With PET-MAD-S 1.6+D3(BJ) (machine-learned potential), we obtain for Al6 As5 P1 in P3m1 a cell volume per atom of 22.2 Å3/atom.

Calculations on KTaSe2 (potassium tantalum selenide) in P-6m2 with GGA-PBEsol yield a cell volume per atom of 22.0 Å3/atom.

With r²SCAN, we obtain for Pb3SnO6 (lead tin oxide) in R-3 (under an applied pressure of 6 GPa) a calculated bandgap energy of 1.35 eV.

Calculations on MnP-type NiGe (+1% uniaxial strain parallel to [001]) with r²SCAN yield a DOS within ~0.2 eV of E_F of 0.314 states/eV per atom, an E_strain of 0.513 meV/atom and an applied uniaxial stress (σ > 0 for tension) of 1.101 GPa.

Calculations on Li1 Se1 Te1 Y1 in P3m1 with GGA-PBEsol yield a zero-frequency electronic refractive index (directional average) of 2.588 and a birefringence (n_e − n_o) of -0.459.

With PET-OMAD-S (machine-learned potential), we obtain for Mg2CdZnS4 (magnesium cadmium zinc sulfide) in R3m a cell volume per atom of 17.6 Å3/atom.

With AM05, we obtain for Fe3CoNi2 intermetallic in Pmmm (remark: doubtful: it includes the strain energy of another functional's geometry) an E_f of -0.01 eV atom⁻¹.

Calculations on YScN2 (yttrium scandium nitride) in Pmmn (+1.5% equibiaxial strain in (001), other strain components zero) with r²SCAN yield an E_strain of 7.855 meV/atom and a half-trace of the in-plane stress tensor (compression negative) of 6.547 GPa.

With SevenNet-0+D3(BJ) (machine-learned potential), we obtain for Ga1 In1 Lu2 N5 Sc1 in Imm2 (remark: doubtful: the cell and its end members may not have kept one structure) a ΔH_mix relative to Sc3InGaN5 (Imm2) and Lu3InGaN5 (Imm2) of 4.737 meV/atom.

With GGA-PBEsol, we obtain for dolomite-type SrMgC2O6 (biaxially strained by -1% in the (0001) plane) a cell volume per atom of 11.3 Å3/atom.

With GGA-PBEsol, we obtain for Al1 As5 Ga5 P1 in P3m1 (remark: without LO-TO splitting) a highest optical phonon frequency at Γ of 374 cm⁻¹.

With GGA-PBEsol, we obtain for ScAu2Ga4 intermetallic in R-3m an elastic stiffness constant C33 of 137.4 GPa, an elastic stiffness constant C44 of 19.49 GPa, a Poisson's ratio (Hill) of 0.375, a polycrystalline longitudinal sound velocity of 3.799 km/s, a transverse acoustic velocity v_T in polycrystalline form of 1.696 km/s and a Debye temperature derived from elastic moduli of 219.0 K.